[RPBE + transition-state theory with r²SCAN vibrations] PtAl2 (platinum dialuminide) in Fm-3m, ideal stoichiometry (remark: the same calculation in r2SCAN missed its lab check on diffusion in compounds; a lower path may exist): local Arrhenius slope at 300 °C, as an activation energy, of the net-transport (not tracer) diffusivity of Pt = 2.93 eV, base-10 logarithm of the net-transport diffusion coefficient of platinum, as distinct from its tracer value, in cm²/s at 100 °C = -41.2, base-10 logarithm of the net-transport diffusion coefficient of platinum, as distinct from its tracer value, in cm²/s at 300 °C = -27.4, base-10 logarithm of the net-transport diffusion coefficient of platinum, as distinct from its tracer value, in cm²/s at 400 °C = -23.5